rock-salt CaS (space group Fm-3m) was studied in Slack's formula on r2SCAN's elastic constants, where its lattice thermal conductivity estimated with the Slack equation at 300 K equals 40.5 W/(m K).